DFT results

With DFT (r2SCAN), we obtain for CoAuCu4Sn6 in C2/m an average volume per atom of 18.9 A^3/atom.